Simulation summary

Compound; Space group; System; Functional; Remark; Formation enthalpy [eV]
Sc2In2GaN5; R3m; neutral In vacancy (site 2 of 2), 30-atom cell, from the pure elements; optB88-vdW; doubtful: it includes the strain energy of another functional's geometry; 4.04
Ge3 Pt4 Si1 Ti4; Amm2, No. 38; V_{Ti}⁰ center (site 2 of 3), 24-atom supercell, referenced to the pure elements; PBEsol; -; 4.37
Ge11 Si1; P1, No. 1; V_{Ge}⁰ center (site 3 of 11), supercell of 24 atoms, under silicon-rich conditions; optB88-vdW; -; 2.45
Al6 In1 P7; Cm, No. 8; V_{Al}⁰ center (site 3 of 6), 42-atom supercell, referenced to the pure elements; PBEsol; -; 5.13
N3 Ta1 Ti1 W1; P3m1, No. 156; Oᵢ⁰ center, 24-atom supercell, referenced to the pure elements; PBEsol; -; 3.36
hcp aluminium; -; Alᵢ⁰ center, 72-atom supercell, referenced to the pure elements; EAM (force field); -; 1.95
Ge3 Se2 Sn1 Te2; Pm, No. 6; Sn_{Te}⁰ center (6-fold site), 32-atom supercell, referenced to the pure elements; PET-MAD-S 1.6 (machine-learned potential); -; 1.57
HfCoNiSi2; I-4m2; neutral Ni-on-Co antisite, 25-atom cell, from the pure elements; PBE; -; -0.08
Al4 Cd1 Mg1 O8; F-43m, No. 216; Mg_{Al}⁰ center, 28-atom supercell, referenced to the pure elements; LDA; doubtful: it includes the strain energy of another functional's geometry; 3.25
Mg1 O2 Sn1; P2₁/m, No. 11; V_{O}⁰ center (next to 4 Sn), 32-atom supercell, referenced to the pure elements; SevenNet-0 (machine-learned potential); doubtful: it includes the strain energy of another functional's geometry; 3.70
O4 Si1 Sn1; P-42₁m, No. 113; V_{Sn}⁰ center, 24-atom supercell, referenced to the pure elements; PBE+D3(BJ); doubtful: it includes the strain energy of another functional's geometry; 9.36
Ge4 Ni1 Ru1; R-3m, No. 166; Ru_{Ni}⁰ center, 24-atom supercell, referenced to the pure elements; MACE-MPA-0 (machine-learned potential); -; 0.27
half-Heusler ScNiSb; F-43m; neutral Sc interstitial, 24-atom cell, from the pure elements; LDA; doubtful; 2.40
Ba1 Na2 S2; P-3m1, No. 164; V_{Na}⁰ center, 30-atom supercell, referenced to the pure elements; PBEsol; -; 2.97
Ga4PAsSb2; P3m1; neutral As-on-Sb antisite (site 2 of 2), 32-atom cell, from the pure elements; SCAN; doubtful: it includes the strain energy of another functional's geometry; -0.51
Al2 As1 Bi1; P3m1, No. 156; Asᵢ⁰ center, 36-atom supercell, referenced to the pure elements; PBE+D3(BJ); doubtful: it includes the strain energy of another functional's geometry; 1.21
Se3 Te1 W2; P3m1, No. 156; V_{Se}⁰ center (site 2 of 3), 24-atom supercell, referenced to the pure elements; rev-vdW-DF2; -; 3.13
C3 Nb4 Ta2; Cm, No. 8; V_{Nb}⁰ center (site 4 of 4), 27-atom supercell, referenced to the pure elements; LDA; -; 5.14
Ge1 Si1 Ti1 W1; Pmm2, No. 25; Ge_{W}⁰ center, 32-atom supercell, referenced to the pure elements; PET-MAD-S 1.6 (machine-learned potential); -; 0.62
Ti3TlC; Pm-3m; neutral C vacancy, 35-atom cell, from the pure elements; PET-OMAD-S (machine-learned potential); -; 2.61
Sr2Ca2Sb2O; Imm2; neutral O vacancy, 35-atom cell, from the pure elements; r2SCAN; doubtful: it includes the strain energy of another functional's geometry; 6.64
HfZrSi2O8; I-4m2; neutral O vacancy (site 2 of 2), 36-atom cell, from the pure elements; SCAN; doubtful: it includes the strain energy of another functional's geometry; 6.20
zinc-blende gallium mononitride; F-43m, No. 216; Hᵢ⁰ center, supercell of 32 atoms, under gallium-rich conditions; SevenNet-0 (machine-learned potential); -; 1.79
Hf1 N4 Zr3; I4/mmm, No. 139; Zr_{Hf}⁰ center, 32-atom supercell, referenced to the pure elements; PET-OMat-S (machine-learned potential); -; -0.04